Computed values

At the HSE06 on r²SCAN geometries level, Cu on Ga's site at the Ga core of the 30° Shockley partial in GaP [F-43m] (Burgers vector 1/6⟨112⟩, line along ⟨110⟩, glide plane (111), core structure: glide set, with its core atoms paired along the line, one defect per 15.4 Å of line) (remark: the same calculation in r2SCAN missed its lab check in Si) shows an Eb to the dislocation (Eb > 0 attractive), EF at midgap, q_core = 0, q_bulk = -2 of 0.95 eV, a binding energy to the dislocation in charge state 0 (positive = attractive) of 2.17 eV and a binding energy to the dislocation in charge state -2 (positive = attractive) of -0.09 eV. According to HSE06 on r²SCAN geometries, Si on As's site at the Al core of the 90° Shockley partial in AlAs [F-43m] (Burgers vector 1/6⟨112⟩, line along ⟨110⟩, glide plane (111), core structure: glide set, with the double-period reconstruction, one defect per 16.1 Å of line) (remark: the same calculation in r2SCAN missed its lab check in Si; includes the potential of a charged line, which depends on the cell) has a segregation energy to the dislocation with EF at VBM + 0.94 eV, sign chosen so that positive means attraction of 1.01 eV and a segregation energy to the dislocation with EF at VBM + 1.68 eV, sign chosen so that positive means attraction of 0.07 eV. According to dielectric-dependent r²SCAN hybrid on r²SCAN geometries, Ge on Ga's site at the perfect screw dislocation in gallium arsenide (GaAs) [F-43m, No. 216] (Burgers vector 1/2⟨110⟩, line along ⟨110⟩, core structure: glide set, reconstructed with a double period, one defect per 16.0 Å of line) (remark: the same calculation in r2SCAN missed its lab check in Si) has a binding energy to the dislocation in charge state +1 (positive = attractive) of 0.41 eV. According to HSE06 on r²SCAN geometries, As on P's site at the In core of the 30° Shockley partial in indium phosphide (InP) [F-43m, No. 216] (Burgers vector 1/6⟨112⟩, line along ⟨110⟩, glide plane (111), core structure: glide set, with its core atoms paired along the line, one defect per 16.7 Å of line) (remark: the same calculation in r2SCAN missed its lab check in Si) has a segregation energy to the dislocation with EF at VBM + 0.83 eV, sign chosen so that positive means attraction of 0.13 eV and a segregation energy to the dislocation with EF at VBM + 1.33 eV, sign chosen so that positive means attraction of 0.11 eV. According to HSE06 on r²SCAN geometries, Mg on Si's site at the C core of the basal 90° Shockley partial in SiC [P63mc] (4H polytype, Burgers vector 1/3⟨1-100⟩, line along ⟨11-20⟩, glide plane (0001), core structure: glide set, with the double-period reconstruction, one defect per 12.3 Å of line) (remark: the same calculation in r2SCAN missed its lab check in Si) has an Eb to the dislocation (Eb > 0 attractive), EF at midgap, q_core = -1, q_bulk = -2 of 1.03 eV, a binding energy to the dislocation in charge state 0 (positive = attractive) of 2.02 eV, a binding energy to the dislocation in charge state -1 (positive = attractive) of 1.45 eV and a binding energy to the dislocation in charge state -2 (positive = attractive) of 0.98 eV. At the DFT-r2SCAN level, Pt on Ge's site at the 90° Shockley partial in Ge [Fd-3m] (Burgers vector 1/6⟨112⟩, line along ⟨110⟩, glide plane (111), core structure: glide set, with the single-period reconstruction, one defect per 16.1 Å of line) (remark: this method missed its lab check in Si; the clean core has a lower form, which was corrected for) shows a binding energy to the dislocation in charge state 0 (positive = attractive) of 1.21 eV and a binding energy to the dislocation in charge state -1 (positive = attractive) of 1.27 eV. According to DFT-r2SCAN, interstitial Ni at the threading edge (a-type) dislocation in gallium nitride (GaN) [P6_3mc, No. 186] (Burgers vector 1/3⟨11-20⟩, line along [0001], glide plane (1-100), core structure: 8 ring, one defect per 10.4 Å of line) (remark: this method missed its lab check in Si; the clean core has a lower form, which was corrected for; the core shifts or is rebuilt, so it depends on the defects' spacing; an electronic state is unsure) has a segregation energy to the dislocation with EF at VBM + 0.5 eV, sign chosen so that positive means attraction of 4.49 eV and a segregation energy to the dislocation with EF at VBM + 2.03 eV, sign chosen so that positive means attraction of 5.27 eV. According to HSE06 on r²SCAN geometries, interstitial F at the Ga core of the 90° Shockley partial in gallium antimonide (GaSb) [F-43m, No. 216] (Burgers vector 1/6⟨112⟩, line along ⟨110⟩, glide plane (111), core structure: glide set, with the double-period reconstruction, one defect per 17.3 Å of line) (remark: the same calculation in r2SCAN missed its lab check in Si; depends on the cell, as carriers may sit on the other dislocation; an electronic state is unsure) has an Eb to the dislocation (Eb > 0 attractive), EF at midgap, q_core = 0, q_bulk = -1 of 1.10 eV and a binding energy to the dislocation in charge state -1 (positive = attractive) of 0.13 eV. At the HSE06 on r²SCAN geometries level, interstitial Be at the Lomer edge dislocation in Si [Fd-3m, No. 227] (Burgers vector 1/2⟨110⟩, line along ⟨110⟩, glide plane (001), core structure: 5/7 ring, one defect per 15.4 Å of line) (remark: the same calculation in r2SCAN missed its lab check; may be much too strong, as the cell's other dislocations add to the shear; the clean core has a lower form, which was corrected for; the crystal between the cell's cores is strongly sheared) shows an Eb to the dislocation (Eb > 0 attractive), EF at midgap, q_core = 0, q_bulk = +1 of 0.95 eV, a binding energy to the dislocation in charge state +2 (positive = attractive) of 0.63 eV, a binding energy to the dislocation in charge state +1 (positive = attractive) of 0.57 eV and a binding energy to the dislocation in charge state 0 (positive = attractive) of 1.26 eV. According to RPBE on PBEsol geometries, interstitial He at the 1/2⟨110⟩ 60° dislocation in Pt [Fm-3m, No. 225] (b = 1/2⟨110⟩, ξ ∥ ⟨110⟩, (111) glide plane, defect repeated periodically every 8.3 Å along the line) (remark: the same calculation in r2SCAN missed its lab check in other metals) has a dislocation binding energy Eb (Eb > 0 means attraction) of 2.33 eV. According to RPBE on PBEsol geometries, Fe on Ta's site at the 1/2⟨111⟩ screw dislocation in Ta [Im-3m] (Burgers vector 1/2⟨111⟩, line along ⟨111⟩, one defect per 8.5 Å of line) (remark: the same calculation in r2SCAN missed its lab check; only the best place tried, as it's hardly bound or is repelled) has a dislocation binding energy Eb (Eb > 0 means attraction) of 0.02 eV. At the DFT-r2SCAN level, N on Se's site at the Se core of the 30° Shockley partial in zinc selenide (ZnSe) [F-43m, No. 216] (dislocation with b = 1/6⟨112⟩ and u = ⟨110⟩ on the (111) slip plane, lowest-energy core found, one defect per 16.0 Å of dislocation) (remark: this method missed its lab check in Si; only the best place tried, as it's hardly bound or is repelled; includes the potential of a charged line, which depends on the cell) shows an Eb to the dislocation (Eb > 0 attractive), EF at midgap, q_core = +1, q_bulk = -1 of -0.12 eV. At the dielectric-dependent r²SCAN hybrid on r²SCAN geometries level, B on N's site at the perfect screw dislocation in BN [F-43m, No. 216] (b = 1/2⟨110⟩, u = ⟨110⟩, minimum-energy core found, linear defect density of one per 10.2 Å) (remark: the same calculation in r2SCAN missed its lab check in Si) shows an Eb to the dislocation (Eb > 0 attractive), EF at midgap, q_core = 0, q_bulk = -1 of 2.90 eV. At the DFT-r2SCAN level, Cu on Zn's site at the S core of the 30° Shockley partial in zinc sulfide (ZnS) [F-43m, No. 216] (Burgers vector 1/6⟨112⟩, line along ⟨110⟩, glide plane (111), core structure: glide set, unreconstructed, one defect per 15.2 Å of line) (remark: this method missed its lab check in Si) shows a binding energy to the dislocation in charge state 0 (positive = attractive) of 0.42 eV. According to DFT-PBEsol, Sn on Nb's site at the 1/2⟨111⟩ edge dislocation in Nb [Im-3m, No. 229] (b = 1/2⟨111⟩, ξ ∥ ⟨112⟩, (110) glide plane, defect repeated periodically every 8.0 Å along the line) (remark: the same calculation in r2SCAN missed its lab check in other metals) has a dislocation binding energy Eb (Eb > 0 means attraction) of 0.08 eV. At the DFT-r2SCAN level, Cl on Te's site at the Zn core of the 30° Shockley partial in zinc telluride (ZnTe) [F-43m, No. 216] (Burgers vector 1/6⟨112⟩, line along ⟨110⟩, glide plane (111), core structure: glide set, unreconstructed, one defect per 17.3 Å of line) (remark: this method missed its lab check in Si; includes the potential of a charged line, which depends on the cell) shows a segregation energy to the dislocation with EF at VBM + 0.44 eV, sign chosen so that positive means attraction of -0.09 eV and a segregation energy to the dislocation with EF at VBM + 1.04 eV, sign chosen so that positive means attraction of 0.75 eV. At the HSE06 on r²SCAN geometries level, Hg on Zn's site at the threading edge (a-type) dislocation in ZnO [P63mc] (Burgers vector 1/3⟨11-20⟩, line along [0001], glide plane (1-100), core structure: 8 ring, one defect per 10.4 Å of line) (remark: the same calculation in r2SCAN missed its lab check in Si) shows a segregation energy to the dislocation with EF at VBM + 0.21 eV, sign chosen so that positive means attraction of 0.93 eV and a segregation energy to the dislocation with EF at VBM + 2.45 eV, sign chosen so that positive means attraction of 0.93 eV. At the DFT-r2SCAN level, Au on B's site at the As core of the 30° Shockley partial in BAs [F-43m, No. 216] (Burgers vector 1/6⟨112⟩, line along ⟨110⟩, glide plane (111), core structure: glide set, with its core atoms paired along the line, one defect per 13.5 Å of line) (remark: this method missed its lab check in Si; the clean dislocation would itself be charged) shows an Eb to the dislocation (Eb > 0 attractive), EF at midgap, q_core = 0, q_bulk = -1 of 1.97 eV. According to r²SCAN on PBEsol geometries, Ge on W's site at the ⟨100⟩ edge dislocation in W [Im-3m] (Burgers vector ⟨100⟩, line along ⟨011⟩, glide plane (011), one defect per 8.9 Å of line) (remark: this method missed its lab check) has a dislocation binding energy Eb (Eb > 0 means attraction) of 2.23 eV. According to DFT-r2SCAN, Ge on C's site at the 90° Shockley partial in C [Fd-3m, No. 227] (Burgers vector 1/6⟨112⟩, line along ⟨110⟩, glide plane (111), core structure: glide set, with the double-period reconstruction, one defect per 10.1 Å of line) (remark: this method missed its lab check in Si) has a binding energy to the dislocation in charge state 0 (positive = attractive) of 3.18 eV. According to DFT-r2SCAN, interstitial H at the Sb core of the 30° Shockley partial in aluminum antimonide (AlSb) [F-43m, No. 216] (Burgers vector 1/6⟨112⟩, line along ⟨110⟩, glide plane (111), core structure: glide set, with its core atoms paired along the line, one defect per 17.5 Å of line) (remark: this method missed its lab check in Si; the core shifts or is rebuilt, so it depends on the defects' spacing; includes the potential of a charged line, which depends on the cell) has a segregation energy to the dislocation with EF at VBM + 0.14 eV, sign chosen so that positive means attraction of 0.23 eV and a segregation energy to the dislocation with EF at VBM + 0.78 eV, sign chosen so that positive means attraction of 0.91 eV.